When the (010) surface of Ca3Mg2Ga (Cmmm) (16.1 Å film) is calculated with r2SCAN+SOC (remark: doubtful: it includes the strain energy of another functional's geometry), the surface energy is 0.65 J/m2.

When the (100) surface of CrRu3 (Pmmn) (8.4 Å film) is calculated with PBEsol, the surface energy is 2.79 J/m2.

We ran PBEsol on the (11-20) surface of Ti2Cr2CN3 (R-3m, #166) (film thickness 5.9 Å) (remark: doubtful) and found that its surface energy is 2.38 J/m2.

We ran r2SCAN on the (010) surface of CaMg2Rh (Pnma, #62) (film thickness 11.7 Å) and found that its surface energy is 0.87 J/m2.

When the (11-20) surface of BaZnGa (P63/mmc, #194) (film thickness 10.9 Å) is calculated with r2SCAN, the surface energy is 0.71 J/m2.

We ran PET-OMat-S (machine-learned potential) on the (11-20) surface of ZnInAsTe (R3m) (8.6 Å film) and found that its surface energy is 0.35 J/m2.

When the (11-20) surface of CaNiO3 (R-3c, #167) (film thickness 8.0 Å) is calculated with PET-OMAD-S (machine-learned potential), the surface energy is 0.97 J/m2.

When the (110) surface of BaSrMgIn (F-43m) (11.7 Å film) is calculated with PBEsol, the surface energy is 0.48 J/m2.

We ran OFR2 on the (100) surface of La2Cu2O5 (C2/m, #12) (film thickness 12.2 Å) (remark: doubtful: it includes the strain energy of another functional's geometry) and found that its surface energy is 0.62 J/m2.

When the (010) surface of Sc6GeSe2S3 (C2/m, #12) (film thickness 16.8 Å) is calculated with LDA (remark: doubtful: it includes the strain energy of another functional's geometry), the surface energy is 1.14 J/m2.

We ran LDA on the (100) surface of Pb4SnS5 (I4/m, #87) (film thickness 13.9 Å) (remark: doubtful: it includes the strain energy of another functional's geometry) and found that its surface energy is 0.45 J/m2.

When the (100) surface of Pt2Al (Pnma, #62) (film thickness 8.1 Å) is calculated with MEAM (force field), the surface energy is 1.91 J/m2.